First-principles data

Calculations on Bi2 In3 O14 Y3 (space group C2) with SevenNet-0 (machine-learned potential) (remark: doubtful: the cell and its end members may not have kept one structure) yield a formation energy referenced to the Cmcm phases of Y3BiO7 and In3BiO7 of 7.770 meV atom⁻¹.